DFT results

Within r²SCAN+rVV10, Bi₂Se (P3̄m1, No. 164) is found to have a magnetic moment of 0.00 μB per atom.